First-principles data

When alpha-TiPt is calculated with r²SCAN+D3, the spin moment of Ti is 0.31 μB.
When Heusler Pd2TiIn is calculated with revPBE+D3, the spin moment of Ti is 0.00 μB.
We ran optB88-vdW on TiFe (space group Pm-3m, No. 221) and found that its spin moment of Ti is 0.00 μB and its spin moment of Fe is 0.00 μB.
When B2 TiCo is calculated with optB86b-vdW, the spin moment of Ti is 0.01 μB and the spin moment of Co is 0.85 μB.